DFT results

When N2O adsorbate on the (0001) surface of α-quartz SiO2 with a geminal silanol coverage of 9.7 per nm² (associative (non-dissociative) adsorption at 0.70 nm⁻²) is calculated with r2SCAN+rVV10, the deformation energy of the surface is 0.01 eV, the deformation energy of the adsorbate is 0.00 eV, the interaction energy of the deformed adsorbate and surface is -0.26 eV, the nonlocal dispersion term of the adsorption energy is -0.12 eV, the zero-point energy change on adsorption is 0.02 eV and the highest harmonic wavenumber of the adsorbate is 2346 cm-1.

When the reaction Mo(PhEt)2 → Mo(PhEt)* + PhEt (Mo(PhEt)2 = bis(ethylbenzene)molybdenum) at a full inhibitor layer of acetylacetone (enol) (bound by Hacac + NH2* → C5H7O2* + NH3; 3.4 per nm²), less one molecule per cell, on a-Si3N4 with 4.3 NH2/nm² and 4.3 NH/nm² (1.16 nm² surface unit cell, gas-phase pressure of 10 Pa) is calculated with transition-state theory on r2SCAN+rVV10 (remark: not checked against measurements; crowded by its periodic images; from a constrained structure, not a true saddle; its edge-sharing tetrahedra may be unusually reactive; one patch of a glass that a learned potential made; the slab has a lower form; the true top may be higher; with estimated vibrations), the log10 of the net rate per site in s⁻¹, ignoring competing reactions (150 °C) is -34.9, the log10 of the net rate per site in s⁻¹, ignoring competing reactions (250 °C) is -28.9 and the log10 of the net rate per site in s⁻¹, ignoring competing reactions (350 °C) is -24.8.

We ran ωB97M(2) with measured sublimation enthalpies and rev-vdW-DF2's formation energy of the solid on TiI4(g) + 8 SiH3Cl(g) → TiSi2(s) + 4 SiCl2(g) + 2 SiI2(g) + 12 H2(g) (remark: the same calculation in ωB97M-V missed its lab check) and found that its reaction enthalpy at 298 K is 8.22 eV.

We ran hybrid DFT (HSE06) on Ir_i in wurtzite gallium(III) nitride (P63mc) (net spin moment: 0 μB for charge +3, 1 μB for charge +2, metastable defect configuration for charge +2) (remark: one charge is never the lowest (negative U); such values missed their lab check) and found that its relaxation energy (charge +3, from the geometry of charge +2) is 1.12 eV, its Huang Rhys factor (charge +3, from the geometry of charge +2) is 32, its effective phonon energy (charge +3, along the +3/+2 configuration coordinate) is 32 meV, its relaxation energy (charge +2, from the geometry of charge +3) is 1.00 eV, its Huang Rhys factor (charge +2, from the geometry of charge +3) is 32 and its effective phonon energy (charge +2, along the +3/+2 configuration coordinate) is 28 meV.

When an F atom (bonded to Si) of intact adsorbed SiF4 on clean W(110) surface (adsorbate coverage of 0.88 per nm²) is calculated with PBEsol ΔSCF on r2SCAN+rVV10 geometries (remark: not checked against measurements; partly dissociated, with a bond stretched by over 18%; at best metastable, as a reacted form is lower), the core-level F 1s binding-energy shift (relative to F bonded to Si in gaseous SiF4, after adding the adsorbate-free surface's work function) is -3.92 eV.

We ran DFT (PBEsol) on LuCuSn (P63mc) (r2SCAN-optimized geometry) and found that its ballistic conductance per area (across the (0001) plane) is 0.0998 ×10¹⁵ S/m², its ballistic conductance per area (across the (10-10) plane) is 0.170 ×10¹⁵ S/m², its ballistic conductance per area (across the (11-20) plane) is 0.175 ×10¹⁵ S/m² and its ballistic conductance per area (across the (10-11) plane) is 0.159 ×10¹⁵ S/m².

We ran CCSD(T)//ωB97X-D3(BJ) on the gas-phase dissociative electron attachment e⁻ + BEt3 → BEt2 + C2H5⁻ (remark: not checked against measurements) and found that its thermochemical threshold energy at 0 K is 4.48 eV.

We ran rev-vdW-DF2 on r2SCAN+rVV10 geometries on the reaction Si-H + H2S → Si-SH + H2 of one molecule with one Si-H bond in a-SiN:H ([H] = 20 at.%, cell composition Si44N62H26) (at the bond giving the lowest saddle point located) (remark: barely checked against measurements; the glass is a bond-switching model; probably about 0.2 eV too low, to judge by coupled cluster on molecules) and found that its activation barrier (from the molecule's lowest state beside the bond) is 1.85 eV.

When Ga-doped tetragonal (P42/nmc) Hf0.5Zr0.5O2 with Ga on 6.25% of cation sites and compensating vacancies on 1.56% of O sites (polar-phase (111) in-plane lattice, ε∥ = +3%, this phase in its lowest-energy epitaxial orientation, single quasirandom Hf15Zr15Ga2O63 supercell) is calculated with r2SCAN+rVV10 (remark: the tetragonal cell is distorted, and is tetragonal only on average), the effective coordination number of Ga is 4.2, the mean bond length of Ga is 1.904 Å, the effective coordination number of Hf is 6.0, the mean bond length of Hf is 2.103 Å, the effective coordination number of Zr is 6.6 and the mean bond length of Zr is 2.158 Å.

When an F atom (in F3S; bonded to S; F-S 1.61 Å) of reacted SF6 (split into F3S (on Si) and 3 × F (on Si)) on clean (100) surface of silicon with p(2×2) ordering of buckled dimers (adsorbate coverage of 0.85 per nm²) is calculated with r2SCAN on r2SCAN+rVV10 geometries (remark: other products may be lower; less sure, as electrons probably drifted into a level that the hole pulls down), the Bader charge of F (with the core hole, counting its charge) is 0.02 e and the adsorbate's gain of Bader electrons with the core hole (which overstates the charge transfer) is 0.43.

When the reaction NbH2(Cp)* → NbH(Cp)* + H* on Si-terminated NbSi2(10-12) is calculated with harmonic transition-state theory on RPBE//rev-vdW-DF2, the log10 of the backward rate constant in s⁻¹ (300 °C, per site at unit coverages) is 9.3.

When the reaction [Ni(H2O)6]²⁺ + NH2OH ⇌ [Ni(NH2OH)(H2O)5]²⁺ + H2O in aqueous solution (ligand, in any protonation state: hydroxylamine) is calculated with ωB97M-V/SMD//B3LYP-D4 with 12 explicit outer waters (remark: this method missed its lab check; the method's mean absolute error on like measurements is 1.8 log units), the log10 of the binding constant at 25 °C is 3.4 and the standard Gibbs energy of reaction at 25 °C is -19.3 kJ/mol.

We ran r2SCAN on r2SCAN+rVV10 geometries on a surface Ru atom (bonded to 6 Al and 4 Ru, and to Si of the adsorbate; 0.1 Å above the adsorbate-free surface's top heavy atom; one of 2 alike) beside intact adsorbed SiH2 on bare RuAl(110) (coverage 1.00 per nm²) (remark: at best metastable, as a reacted form is lower) and found that its Bader charge of Ru (ground state) is -1.86 e and its Bader charge of Ru (with the core hole, counting its charge) is -1.72 e.

We ran LAK on r2SCAN geometries on an In atom (neighbours O at 2.05, 2.13, 2.14 and 2.17 Å; H at 1.85 and 2.41 Å; nearest metal Zn at 3.17 Å; 1.85 Å from the defect) at an O vacancy holding two H (charge +1; as two H on metals; the missing O was bonded to 3 In and 1 Zn; nearest metals In at 2.2 Å, In at 2.2 Å, In at 2.5 Å, Zn at 2.6 Å and In at 3.3 Å) in a-In-Zn-O (cation ratio In:Zn = 2:1) (remark: a learned potential made the glass; the structure isn't a minimum in HSE06; this form is never the stable one in HSE06) and found that its net s spin on the atom (in its PAW sphere) is -0.004 electrons, its net p spin on the atom (in its PAW sphere) is -0.004 electrons and its net d spin on the atom (in its PAW sphere) is 0.006 electrons.

We ran ωB97X-D3(BJ) on the transition state of the gas-phase ligand exchange WCl6 + AlI3 → WCl5I + AlClI2 (singlet path) and found that its Al-Cl distance (forming bond) is 2.29 Å and its Al-Cl Mayer bond order (forming bond) is 0.64.

When a Ga atom (bonded to 4 O; 1.91 Å from the defect) at an O vacancy (charge +2; the missing O was bonded to 1 In, 1 Ga and 2 Zn; nearest metals Ga at 1.9 Å, In at 2.1 Å, Zn at 2.5 Å, Zn at 2.5 Å and In at 3.7 Å) in a-InGaZnO4 obtained at a quenching rate of 3 K ps⁻¹ is calculated with LAK on r2SCAN geometries (remark: such values missed their lab check; a learned potential made the glass), the quadrupole coupling C_Q of ⁷¹Ga is 27.3 MHz.

When an In atom (bonded to 5 O; 3.98 Å from the defect) at an O vacancy (charge 0; the missing O was bonded to 3 In; nearest metals In at 1.8 Å, In at 1.9 Å, In at 2.5 Å, In at 3.2 Å and Zn at 3.5 Å) in non-crystalline In–Ga–Zn oxide with [In]:[Ga]:[Zn] = 2:1:2 is calculated with HSE06 on r2SCAN geometries (remark: such values missed their lab check, which had only other elements; a learned potential made the glass), the quadrupole coupling C_Q of ¹¹⁵In is -275 MHz.

We ran PBE0-D3(BJ)//ωB97X-D3(BJ) on gaseous NClBr2 (name: dibromochloroamine) (remark: not checked against measurements) and found that its adiabatic ionization energy is 9.04 eV, its vertical electron affinity is 1.63 eV, its adiabatic electron affinity is 2.63 eV and its anion vertical detachment energy is 3.41 eV.

We ran ωB97M-V//ωB97X-D3(BJ) on the gas-phase dissociation Mg(OH)(OMe)⁻ → Mg(OMe)⁻ + OH (remark: not checked against measurements) and found that its dissociation energy at 0 K is 3.66 eV.

We ran r2SCAN ΔSCF on r2SCAN+rVV10 geometries on an F atom (in F5W; bonded to W; F-W 1.86 Å; one of 2 alike) of reacted WF6 (split into F5W (on Hf and O) and F (on Hf)) on clean m-HfO2(-111) (adsorbate coverage of 0.76 per nm²) (remark: not checked against measurements; other products may be lower) and found that its core-level F 1s binding-energy shift (relative to F bonded to W in gaseous WF6) is -3.78 eV, its initial-state part of the F 1s shift (relative to F bonded to W in gaseous WF6) is -2.42 eV and its final-state (screening) part of the F 1s shift (relative to F bonded to W in gaseous WF6) is -1.36 eV.

When an O-vacancy complex with 2 N in place of 2 neighboring O, near the interface between amorphous Al2O3 and the amorphous In3GaZn2O8 beneath it (at a depth of 0.4 Å in amorphous In3GaZn2O8 from interface 1) is calculated with DFT (r2SCAN) (remark: one site in one model; a metastable level in HSE06; the glass itself may hold the carrier; includes a wider rearrangement of the stack; a broken-symmetry spin state; the same calculation in HSE06 missed its lab check), the transition level above valence band of amorphous In3GaZn2O8 (+3/+2) is 0.40 eV and the transition level above valence band of amorphous In3GaZn2O8 (+2/+1) is 0.49 eV.

We ran rev-vdW-DF2 on the reaction Ru(cyclo[C(C(CH3)2)CHCHC(CH3)CHCH])(tmm)* → Ru(tmm)* + cyclo[C(C(CH3)2)CHCHC(CH3)CHCH]* on Ru(0001) (tmm: trimethylenemethane) (remark: this method puts whole depositions too far uphill) and found that its reaction energy (each species adsorbed separately) is -0.51 eV.

When aqueous In(OH)2(H2O)-OGa(OH)2(H2O) (before any attack on the bond shown by the dash, its lowest tautomer has a proton moved) is calculated with B3LYP-D4/C-PCM, the In-O distance (bond to the leaving group) is 2.148 Å.

When an In atom (neighbours O at 2.09, 2.10, 2.15, 2.23 and 2.47 Å; nearest metal Ga at 3.27 Å; 4.6 Å from the defect) at an O vacancy (charge +1; the missing O was bonded to 4 Ga; nearest metals Ga at 1.9 Å, Ga at 2.1 Å, Ga at 2.4 Å, Ga at 2.4 Å and Ga at 3.2 Å) in a-In-Ga-O (cation ratio In:Ga = 1:5) is calculated with HSE06 on r2SCAN geometries (remark: a learned potential made the glass; this form is never the stable one in HSE06), the net s spin on the atom (in its PAW sphere) is 0.003 electrons, the net p spin on the atom (in its PAW sphere) is 0.002 electrons and the net d spin on the atom (in its PAW sphere) is 0.000 electrons.

We ran DFT (r2SCAN) on an O vacancy in amorphous In-Zn oxide (In:Zn = 5:1) (174-atom sample no. 5) (remark: a learned potential made the glass; not checked against measurements; corrected for the glass's own relaxation) and found that its long-range migration barrier from the deepest site (charge +2) is 0.98 eV.

We ran ωB97M-V//ωB97X-D3(BJ) on the gas-phase reaction Al(CH3)3 + Si(OCH3)(OSiH3)3 → Al(OSi(OSiH3)3)(CH3)2 + C2H6 (second reactant: a molecular model of a methoxy group; surface modeled: silica) and found that its Eckart tunneling factor at the highest transition state (100 °C) is 1.4, its Eckart tunneling factor at the highest transition state (200 °C) is 1.2, its Eckart tunneling factor at the highest transition state (300 °C) is 1.1 and its Eckart tunneling factor at the highest transition state (400 °C) is 1.1.

We ran r2SCAN ΔSCF on an O atom (neighbours Zn at 1.93 Å (which has 4 O), Zn at 1.98 Å (4 O), Zn at 2.05 Å (4 O), In at 2.22 Å (6 O); 2.14 Å from the defect) at an O vacancy (charge +2; the missing O was bonded to 3 In and 1 Zn; nearest metals Zn at 1.7 Å, In at 2.6 Å, In at 2.7 Å, In at 2.8 Å and Zn at 3.2 Å) in a-In-Zn-O (cation ratio In:Zn = 1:3) (remark: not checked against measurements; a learned potential made the glass; includes a lasting rearrangement of the glass; without the cell's charged background, about 0.2 eV higher per unit of positive charge) and found that its core-level O 1s binding-energy shift (relative to its element's mean in the defect-free film) is 0.07 eV.

We ran r2SCAN+rVV10 on fluorinated rutile-type TiO2(110) (restructured, F in on-top and bridging positions) after a surface uptake of 0.9 HF nm⁻² (1.15 nm² supercell) (remark: sensitive to the slab's thickness) and found that its shift of the vacuum level from the unmodified surface (against the potential deep in the slab) is -0.06 eV.

We ran RPBE on one adsorbed Ru atom on an V(110) substrate (remark: the same calculation in r2SCAN+rVV10 missed its lab check on barriers; the slab's magnetism may be an artefact) and found that its hopping diffusion barrier in the easiest direction is 0.362 eV.

We ran HSE06 on r2SCAN geometries on a Ga atom (bonded to 4 O; 3.18 Å from the defect) at interstitial H (charge +1; as a hydroxyl; nearest metals Zn at 2.5 Å, In at 2.7 Å, Zn at 2.8 Å, Ga at 3.0 Å and Zn at 3.0 Å) in non-crystalline In–Ga–Zn oxide with [In]:[Ga]:[Zn] = 1:3:2 (remark: such values missed their lab check; a learned potential made the glass) and found that its quadrupole coupling C_Q of ⁷¹Ga is -20.0 MHz.

We ran rev-vdW-DF2 on r2SCAN+rVV10 geometries on one He atom in non-crystalline Zr2Al2O7 (most stable site in a single supercell, center 2.29 Å from the nearest unperturbed host atom, shortest guest–host distance d(He–O) = 2.38 Å) (remark: not checked against measurements; a learned potential made the glass) and found that its solution energy (from the free gas, negative if bound) is 0.25 eV.

When the reaction GeH4(g) → GeH3* + H* (dissociative adsorption) at the two atoms of one dimer (bare Ge and bare Ge) on otherwise H-covered Si(001)-2×1 (2.36 nm² cell) is calculated with transition-state theory on ωB97M-V//r2SCAN+rVV10 (remark: r2SCAN+rVV10 missed its lab check on barriers), the log10 of the rate of crossing the barrier in s⁻¹ (from the gas at 1 Torr, per free site, 400 °C) is 0.0, the log10 of the rate of crossing the barrier in s⁻¹ (from the gas at 1 Torr, per free site, 600 °C) is 0.7, the log10 of the rate of crossing the barrier in s⁻¹ (from the gas at 1 Torr, per free site, 800 °C) is 1.3, the log10 of the rate of crossing the barrier in s⁻¹ (from the gas at 1 Torr, per free site, 1000 °C) is 1.7, the log10 of the rate constant of crossing the barrier in s⁻¹ (from the adsorbed state, 400 °C) is 6.7 and the log10 of the rate constant of crossing the barrier in s⁻¹ (from the adsorbed state, 600 °C) is 8.0.